First-principles data

[ωB97X-D3(BJ)] gaseous Y(iPr-fmd)2⁻, singlet, anion of: bis(N,N'-diisopropylformamidinato)yttrium (remark: a ground state's spin is unsure; more diffuse functions might bind the anion more; the ion is at best metastable): vibrational zero-point energy = 11.772 eV
[ωB97X-D3(BJ)] gaseous Ta(O)H2, name: dihydridooxotantalum: vibrational zero-point energy = 0.405 eV
[ωB97X-D3(BJ)] gaseous GaMe3(CO)⁻, doublet, anion of: carbonyltrimethylgallium: vibrational zero-point energy = 3.046 eV
[ωB97X-D3(BJ)] gaseous CuCl(C2Me2)⁺, doublet, cation of: (2-butyne)chlorocopper: vibrational zero-point energy = 2.373 eV
[ωB97X-D3(BJ)] gaseous BeMe⁺, singlet, cation of: methylberyllium: vibrational zero-point energy = 0.970 eV, smallest harmonic wavenumber = 684 cm⁻¹, harmonic wavenumber of the highest-frequency mode = 3146 cm⁻¹
[ωB97X-D3(BJ)] gaseous RuCl⁺, quintet, cation of: ruthenium monochloride: vibrational zero-point energy = 0.029 eV, harmonic vibrational wavenumber = 466 cm⁻¹
[ωB97X-D3(BJ)] gaseous Mo(NtBu)Cl⁺, triplet, cation of: (tert-butylimido)chloromolybdenum: vibrational zero-point energy = 3.495 eV
[ωB97X-D3(BJ)] gaseous Zr(NMe2)2(OH)⁻, singlet, anion of: bis(dimethylamido)(hydroxo)zirconium: vibrational zero-point energy = 4.721 eV
[ωB97X-D3(BJ)] gaseous SiClBr3, name: tribromochlorosilane: vibrational zero-point energy = 0.163 eV, smallest harmonic wavenumber = 98 cm⁻¹, harmonic wavenumber of the highest-frequency mode = 608 cm⁻¹
[ωB97X-D3(BJ)] gaseous LiH, name: lithium hydride: vibrational zero-point energy = 0.089 eV, harmonic vibrational wavenumber = 1431 cm⁻¹
[ωB97X-D3(BJ)] gaseous CH2NHMe, name: methylaminomethyl radical: vibrational zero-point energy = 2.154 eV
[ωB97X-D3(BJ)] gaseous Sb(SiH3)2⁺, singlet, cation of: bis(silyl)antimony: vibrational zero-point energy = 1.353 eV
[ωB97X-D3(BJ)] gaseous SiH3(NHtBu)⁺, doublet, cation of: (tert-butylamino)silane: vibrational zero-point energy = 4.454 eV
[ωB97X-D3(BJ)] gaseous IrO2Cl2⁻, singlet, anion of: dichlorodioxoiridium: vibrational zero-point energy = 0.222 eV, smallest harmonic wavenumber = 85 cm⁻¹, harmonic wavenumber of the highest-frequency mode = 1074 cm⁻¹
[ωB97X-D3(BJ)] gaseous HfCl(NMe2)⁺, doublet, cation of: chloro(dimethylamido)hafnium: vibrational zero-point energy = 2.284 eV
[ωB97X-D3(BJ)] gaseous ScCl2(SH)⁺, doublet, cation of: dichloro(sulfanyl)scandium: vibrational zero-point energy = 0.299 eV, smallest harmonic wavenumber = 30 cm⁻¹, harmonic wavenumber of the highest-frequency mode = 2692 cm⁻¹